Simulation summary

DFT (r2SCAN) gives an Li atom inserted into amorphous SiOCN containing 11% H (mean over cells' lowest sites) (remark: not checked against measurements; the glass is a bond-switching model; charge or spin leaves the guest in some cells) a (+/0) thermodynamic transition level above the valence band edge of 3.60 eV.

G₀W₀@r²SCAN + r²SCAN+rVV10 relaxation energies gives Ge on Ga's site in zinc-blende GaSb [F-43m] (remark: an unsure finite-size correction; spin-orbit coupling matters here, and is left out; not converged with the cell's size; not checked against measurements) a (+/0) thermodynamic transition level above the valence band edge of 0.96 eV.

r²SCAN with HSE06 band edges gives an interstitial tantalum atom in AlN (remark: a lower state may be missing; spin-orbit coupling matters here, and is left out; less sure for a partly filled d or f shell; the host's gap may be too narrow) a (2+/+) thermodynamic transition level above the valence band edge of 3.64 eV, a (2+/+) thermodynamic transition level below the conduction band edge of 1.96 eV, a (+/0) thermodynamic transition level above the valence band edge of 4.32 eV, a (+/0) thermodynamic transition level below the conduction band edge of 1.27 eV, a (0/-) thermodynamic transition level above the valence band edge of 4.92 eV and a (0/-) thermodynamic transition level below the conduction band edge of 0.68 eV.

hybrid DFT (HSE06) gives an adatom of H on free-standing monolayer PdSe2 (pentagonal) (remark: such values missed their lab check) a (+/0) thermodynamic transition level above the valence band edge of 0.76 eV, a (+/0) thermodynamic transition level below the conduction band edge of 1.45 eV, a (+1/0) charge transition level relative to the vacuum level of -5.21 eV, a (0/-) thermodynamic transition level above the valence band edge of 1.42 eV, a (0/-) thermodynamic transition level below the conduction band edge of 0.79 eV and a (0/-1) charge transition level relative to the vacuum level of -4.55 eV.

DFT (r2SCAN) gives an antimony atom occupying a gallium lattice site in GaN (net spin 1 μB at charge +1 and 0 μB at charge 0) (remark: this method missed its lab check) a (+/0) thermodynamic transition level above the valence band edge of 2.22 eV and a (+/0) thermodynamic transition level below the conduction band edge of 0.14 eV.

HSE06 + a hydrogenic model with r²SCAN's band mass gives a silicon atom occupying an aluminum lattice site in ordered In<sub>0.125</sub>Al<sub>0.875</sub>N [Cm] (an ordered alloy, on the 4b site with 4 N neighbours at a mean 1.89 Å) (remark: the host's gap may be too narrow; this method missed its lab check) a (+/0) thermodynamic transition level above the valence band edge of 4.50 eV and a (+/0) thermodynamic transition level below the conduction band edge of 0.05 eV.

hybrid DFT (HSE06) predicts that a carbon atom occupying an oxygen lattice site in ordered Hf<sub>0.5</sub>Zr<sub>0.5</sub>O<sub>2</sub> [P-1] (an ordered alloy, on the 2i site with 1 Hf + 2 Zr + 1 O neighbours at a mean 2.20 Å) (remark: an unsure finite-size correction; the host's gap may be too narrow) has a (6+/4+) thermodynamic transition level above the valence band edge of 2.36 eV and a (6+/4+) thermodynamic transition level below the conduction band edge of 3.09 eV.

hybrid DFT (HSE06) predicts that an interstitial copper atom in ferroelectric LiNbO<sub>3</sub> [R3c] (remark: a lower state may be missing; less sure for a partly filled d or f shell; the host's gap is unsure; the guest may have taken a host atom's site; this method missed its lab check) has a (3+/2+) thermodynamic transition level above the valence band edge of 1.49 eV, a (3+/2+) thermodynamic transition level below the conduction band edge of 3.74 eV, a (2+/+) thermodynamic transition level above the valence band edge of 3.13 eV, a (2+/+) thermodynamic transition level below the conduction band edge of 2.10 eV, a (+/0) thermodynamic transition level above the valence band edge of 4.50 eV and a (+/0) thermodynamic transition level below the conduction band edge of 0.73 eV.

DD-RSH-CAM gives Cl on P's site in zinc-blende InP [F-43m] a (2+/0) thermodynamic transition level above the valence band edge of 1.35 eV and a (2+/0) thermodynamic transition level below the conduction band edge of 0.10 eV.

hybrid DFT (HSE06) predicts that nitrogen atom replacing sulfur in a free-standing 1T-HfS<sub>2</sub> monolayer (remark: a shallow level, mostly set by the cell's size; depends on the cell's size; such values missed their lab check) has a (0/-) thermodynamic transition level above the valence band edge of 0.24 eV, a (0/-) thermodynamic transition level below the conduction band edge of 1.94 eV and a (0/-1) charge transition level relative to the vacuum level of -6.82 eV.

r²SCAN+rVV10 + spin-orbit coupling gives the Bi adatom defect in free-standing monolayer WS<sub>2</sub> (2H phase) (remark: its spin or shape changed in this method; such values missed their lab check) a (+/0) thermodynamic transition level above the valence band edge of 0.24 eV, a (+/0) thermodynamic transition level below the conduction band edge of 1.47 eV and a (+1/0) charge transition level relative to the vacuum level of -5.48 eV.

hybrid DFT (HSE06) gives an interstitial arsenic atom in AlSb (remark: a lower state may be missing; spin-orbit coupling matters here, and is left out; a charge may not be stable; this method missed its lab check) a (+/0) thermodynamic transition level above the valence band edge of 0.59 eV, a (+/0) thermodynamic transition level below the conduction band edge of 1.17 eV, a (0/-) thermodynamic transition level above the valence band edge of 0.70 eV and a (0/-) thermodynamic transition level below the conduction band edge of 1.06 eV.

rev-vdW-DF2 gives Pt_Mo in free-standing monolayer 2H-MoS<sub>2</sub> (remark: such values missed their lab check) a (2+/+) thermodynamic transition level above the valence band edge of -0.62 eV, a (2+/+) thermodynamic transition level below the conduction band edge of 2.35 eV, a (+2/+1) charge transition level relative to the vacuum level of -6.78 eV, a (+/0) thermodynamic transition level above the valence band edge of 0.43 eV, a (+/0) thermodynamic transition level below the conduction band edge of 1.29 eV and a (+1/0) charge transition level relative to the vacuum level of -5.73 eV.

r²SCAN+rVV10 + spin-orbit coupling gives Cu_Se in free-standing monolayer 2H-WSe<sub>2</sub> (remark: such values missed their lab check) a (+/0) thermodynamic transition level above the valence band edge of 0.19 eV, a (+/0) thermodynamic transition level below the conduction band edge of 1.22 eV, a (+1/0) charge transition level relative to the vacuum level of -4.90 eV, a (0/-) thermodynamic transition level above the valence band edge of 1.16 eV, a (0/-) thermodynamic transition level below the conduction band edge of 0.25 eV and a (0/-1) charge transition level relative to the vacuum level of -3.92 eV.

DD-RSH-CAM + a hydrogenic model with r²SCAN's band mass predicts that a germanium atom occupying a gallium lattice site in monoclinic Ga<sub>2</sub>O<sub>3</sub> (on the 4i site with 4 O neighbours at a mean 1.85 Å) (remark: the host's gap may be too wide; this method missed its lab check) has a (+/0) thermodynamic transition level above the valence band edge of 5.71 eV and a (+/0) thermodynamic transition level below the conduction band edge of 0.03 eV. When Ga2O3 (β, C2/m) is measured, the defect level below the conduction band is 30 meV (for Ge, donor, Ga site, temperature-dependent Hall effect).

hybrid DFT (HSE06) predicts that an interstitial nitrogen atom adjacent to an interstitial oxygen atom in 4H-SiC (in its lowest form at each charge) (remark: not checked against measurements) has a (2+/+) thermodynamic transition level above the valence band edge of 0.42 eV, a ∂(ε(+2/+1) − E<sub>VBM</sub>)/∂P of 3 meV/GPa and a ∂(E<sub>CBM</sub> − ε(+2/+1))/∂P of 0 meV/GPa.